| formula | symmetry | case | theory | remark | result |
|---|---|---|---|---|---|
| ZrSnS2Se2 | P2/m, #10 | - | PBE+D3(BJ) | - | lattice parameter along the a axis 5.890 Å; b-axis lattice constant 3.715 Å; lattice constant c 6.481 Å; crystallographic density D_x 5.061 g cm⁻³; mean nearest-neighbor separation 2.623 Å; Zr–neighbour distance averaged over the 6 closest atoms 2.656 Å |
| Zn5S3Se2 | R3m | (11-20) surface, 3.9 Å film | DFT-PBEsol | - | mean nearest-neighbor separation 2.276 Å; geometric slab thickness excluding atomic radii 2.518 Å; minimum distance between any two atoms 2.234 Å |
| InAs | - | (110) film, about 13 Å thick, with P for the outermost As | DFT (LDA) | - | E_vac − E_CBM 4.66 eV |
| Mg2AsI (11-20) | P3m1, #156 | 6.2 Å thin film | DFT (LDA) | doubtful: it includes the strain energy of another functional's geometry | surface formation energy 0.66 J/m2 |